Calculated properties

* aqueous conversion of [In(NH3)(OH)(H2O)4]²⁺ (octahedral, singlet) to [In(NH3)(OH)(H2O)5]²⁺ (pentagonal bipyramidal, singlet), water gained or lost referenced to the liquid: r2SCAN-D4/SMD//B3LYP-D4 with no outer waters (remark: not checked against measurements) standard Gibbs energy change (ΔG°, 25 °C) 10.0 kJ mol⁻¹
* aqueous conversion of [Sc(HO2)3(H2O)3] (distorted dodecahedral, singlet, ligand bound by 3 O and 2 OH, protonated at O and coordinated O ×2) to [Sc(HO2)3(H2O)] (pentagonal bipyramidal, singlet, ligand bound by 3 O and 3 OH, protonated at coordinated O ×3), balanced by liquid water; ligand, in any protonation state: peroxide: LC-ωPBE-D3(BJ)/SMD//B3LYP-D4 with no outer waters (remark: not checked against measurements) standard Gibbs energy change (ΔG°, 25 °C) -13.5 kJ mol⁻¹
* the aqueous conversion of [La(OH)(H2O)7]²⁺ (dodecahedral, singlet) to [La(OH)(H2O)5]²⁺ (octahedral, singlet), balanced by liquid water: LC-ωPBE-D3(BJ)/SMD//B3LYP-D4 with no outer waters (remark: not checked against measurements) standard Gibbs energy change (ΔG°, 25 °C) 2.1 kJ mol⁻¹
* aqueous conversion of [CrCl2(H2O)3] (square pyramidal, quintet) to [CrCl2(H2O)2] (square planar, quintet), water gained or lost referenced to the liquid: LC-ωPBE-D3(BJ)/SMD//B3LYP-D4 with no outer waters (remark: not checked against measurements) standard Gibbs energy change (ΔG°, 25 °C) 0.2 kJ mol⁻¹
* aqueous conversion of [TiF3(OH)2]⁻ (trigonal bipyramidal, singlet) to [TiF3(OH)2(H2O)]⁻ (octahedral, singlet), water gained or lost referenced to the liquid: ωB97M-V/SMD//B3LYP-D4 with 12 explicit outer waters and a learned potential's vibrations (remark: not checked against measurements; unsure by about 10 kJ/mol) standard Gibbs energy change (ΔG°, 25 °C) 0.0 kJ mol⁻¹
* aqueous conversion of [Cu(C2O4)(H2O)]⁻ (T-shaped, singlet, ligand bound by 2 carboxyl O) to [Cu(C2O4)(H2O)2]⁻ (seesaw, singlet, ligand bound by 2 carboxyl O), balanced by liquid water; ligand, in any protonation state: oxalate: ωB97M-V/SMD//B3LYP-D4 with 12 explicit outer waters and a learned potential's vibrations (remark: not checked against measurements; unsure by about 10 kJ/mol) standard Gibbs energy change (ΔG°, 25 °C) 6.0 kJ mol⁻¹
* the aqueous conversion of [Sb(C2H6O7P2)(OH)(H2O)] (seesaw, singlet, ligand bound by 2 phosphoryl O, protonated at alcohol O and phosphoryl O ×2) to [Sb(C2H6O7P2)(OH)(H2O)2] (square pyramidal, singlet, ligand bound by 2 phosphoryl O, protonated at alcohol O and phosphoryl O ×2), balanced by liquid water; ligand, in any protonation state: 1-hydroxyethane-1,1-diphosphonate: ωB97M-V/SMD//B3LYP-D4 with no outer waters (remark: not checked against measurements) standard Gibbs energy change (ΔG°, 25 °C) 5.6 kJ mol⁻¹
* aqueous conversion of [Sn(C2H3O2)(OH)3(H2O)2] (distorted octahedral, singlet, ligand bound by 1 carboxyl O) to [Sn(C2H3O2)(OH)3(H2O)] (octahedral, singlet, ligand bound by 2 carboxyl O), balanced by liquid water; ligand, in any protonation state: acetate: LC-ωPBE-D3(BJ)/SMD//B3LYP-D4 with no outer waters (remark: not checked against measurements) standard Gibbs energy change (ΔG°, 25 °C) -12.9 kJ mol⁻¹
* aqueous conversion of [MoOCl2(OH)2(H2O)]⁻ (octahedral, doublet) to [MoOCl2(OH)2]⁻ (trigonal bipyramidal, doublet), water gained or lost referenced to the liquid: ωB97M-V/SMD//B3LYP-D4 with 12 explicit outer waters and a learned potential's vibrations (remark: not checked against measurements; unsure by about 10 kJ/mol) standard Gibbs energy change (ΔG°, 25 °C) 2.0 kJ mol⁻¹
* aqueous conversion of [Au(C2O4)(H2O)2]⁺ (square planar, singlet, ligand bound by 2 carboxyl O) to [Au(C2HO4)(OH)(H2O)2]⁺ (square planar, singlet, ligand bound by 1 carboxyl O, protonated at carboxyl O), balanced by liquid water; ligand, in any protonation state: oxalate: LC-ωPBE-D3(BJ)/SMD//B3LYP-D4 with no outer waters (remark: not checked against measurements) standard Gibbs energy change (ΔG°, 25 °C) 17.0 kJ mol⁻¹
* the aqueous conversion of [ReO3(OH)(H2O)] (distorted trigonal bipyramidal, singlet) to [ReO3(OH)] (tetrahedral, singlet), balanced by liquid water: r2SCAN-D4/SMD//B3LYP-D4 with no outer waters (remark: not checked against measurements) standard Gibbs energy change (ΔG°, 25 °C) -6.9 kJ mol⁻¹
* aqueous conversion of [Ga(C6H4O2)2(H2O)]⁻ (trigonal bipyramidal, singlet, ligand bound by 4 phenolic O) to [Ga(C6H4O2)2(H2O)2]⁻ (octahedral, singlet, ligand bound by 4 phenolic O), balanced by liquid water; ligand, in any protonation state: catecholate: r2SCAN-D4/SMD//B3LYP-D4 with no outer waters (remark: not checked against measurements) standard Gibbs energy change (ΔG°, 25 °C) 1.9 kJ mol⁻¹
* aqueous conversion of [La(H2O)9]³⁺ (tricapped trigonal prismatic, singlet) to [La(H2O)10]³⁺ (bicapped square antiprismatic, singlet), water gained or lost referenced to the liquid: LC-ωPBE-D3(BJ)/SMD//B3LYP-D4 with no outer waters (remark: not checked against measurements) standard Gibbs energy change (ΔG°, 25 °C) 33.5 kJ mol⁻¹
* the aqueous conversion of [Te(OH)3(H2O)2]⁺ (distorted square pyramidal, singlet) to [Te(OH)3(H2O)]⁺ (seesaw, singlet), balanced by liquid water: r2SCAN-D4/SMD//B3LYP-D4 with no outer waters (remark: not checked against measurements) standard Gibbs energy change (ΔG°, 25 °C) 0.6 kJ mol⁻¹
* aqueous conversion of [Pb(NO3)(OH)(H2O)2] (roughly square pyramidal, singlet, ligand bound by 2 O) to [Pb(NO3)(OH)(H2O)] (seesaw, singlet, ligand bound by 2 O), balanced by liquid water; ligand, in any protonation state: nitrate: PBE0-D3(BJ)/SMD//B3LYP-D4 with no outer waters (remark: not checked against measurements) standard Gibbs energy change (ΔG°, 25 °C) -7.2 kJ mol⁻¹
* the aqueous conversion of [Sc(C3H2O4)(H2O)4]⁺ (octahedral, singlet, ligand bound by 2 carboxyl O) to [Sc(C3H2O4)(H2O)5]⁺ (capped trigonal prismatic, singlet, ligand bound by 2 carboxyl O), balanced by liquid water; ligand, in any protonation state: malonate: PBE0-D3(BJ)/SMD//B3LYP-D4 with no outer waters (remark: not checked against measurements) standard Gibbs energy change (ΔG°, 25 °C) 12.0 kJ mol⁻¹